Formula; Space group; System; Theory; Result
MnCoRuGe; F-43m; 99Ru Mössbauer spectrum; r2SCAN; "isomer shift against Ru metal (Ru) -0.34 mm/s; quadrupole coupling (Ru) 0.21 mm/s; field gradient Vzz (Ru) 2.69 ×10²¹ V/m²; field gradient's asymmetry (Ru) 0.00"
Fe4RuRh15; P4/mmm; 99Ru Mössbauer spectrum; r2SCAN; "isomer shift against Ru metal (Ru) -0.08 mm/s; quadrupole coupling (Ru) -0.04 mm/s"
ScNbRu2; P4/mmm; 99Ru Mössbauer spectrum; r2SCAN; "isomer shift against Ru metal (Ru) -0.03 mm/s; quadrupole coupling (Ru) 0.07 mm/s; field gradient Vzz (Ru) 0.94 ×10²¹ V/m²; field gradient's asymmetry (Ru) 0.16"
Ta6Fe5Ru; Cmmm; 99Ru Mössbauer spectrum; r2SCAN; "isomer shift against Ru metal (Ru) 0.26 mm/s; quadrupole coupling (Ru) -0.12 mm/s; field gradient Vzz (Ru) -1.49 ×10²¹ V/m²; field gradient's asymmetry (Ru) 0.57"
Sr3Ru(CN)3; P6_3/m; 99Ru Mössbauer spectrum; r2SCAN; "isomer shift against Ru metal (Ru) -0.07 mm/s; quadrupole coupling (Ru) 1.87 mm/s; field gradient Vzz (Ru) 24.1 ×10²¹ V/m²; field gradient's asymmetry (Ru) 0.00"
MgHfRuRh; F-43m; 99Ru Mössbauer spectrum; r2SCAN; "isomer shift against Ru metal (Ru) -0.29 mm/s; quadrupole coupling (Ru) 0.00 mm/s"
YMnRuSi2; I-4m2; 99Ru Mössbauer spectrum; r2SCAN; "isomer shift against Ru metal (Ru) -0.25 mm/s; quadrupole coupling (Ru) 0.12 mm/s; field gradient Vzz (Ru) 1.51 ×10²¹ V/m²; field gradient's asymmetry (Ru) 0.00"
TbRuSi; Pnma; 99Ru Mössbauer spectrum; r2SCAN; "isomer shift against Ru metal (Ru) -0.24 mm/s; quadrupole coupling (Ru) 0.59 mm/s; field gradient Vzz (Ru) 7.62 ×10²¹ V/m²; field gradient's asymmetry (Ru) 0.12"
KHg2RuCl8; P-1; 99Ru Mössbauer spectrum; r2SCAN+rVV10; "isomer shift against Ru metal (Ru) -0.58 mm/s; quadrupole coupling (Ru) -1.41 mm/s; field gradient Vzz (Ru) -18.3 ×10²¹ V/m²; field gradient's asymmetry (Ru) 0.05"
Hf2Ta2Ru; I4/mmm; 99Ru Mössbauer spectrum; r2SCAN; "isomer shift against Ru metal (Ru) -0.11 mm/s; quadrupole coupling (Ru) -0.38 mm/s; field gradient Vzz (Ru) -4.87 ×10²¹ V/m²; field gradient's asymmetry (Ru) 0.00"
Fe2RuGa; F-43m; 99Ru Mössbauer spectrum; r2SCAN; "isomer shift against Ru metal (Ru) -0.36 mm/s; quadrupole coupling (Ru) 0.00 mm/s"
Cd2Ru2O7; Fd-3m; 99Ru Mössbauer spectrum; r2SCAN; "isomer shift against Ru metal (Ru) 0.06 mm/s; quadrupole coupling (Ru) 0.12 mm/s; field gradient Vzz (Ru) 1.49 ×10²¹ V/m²; field gradient's asymmetry (Ru) 0.77"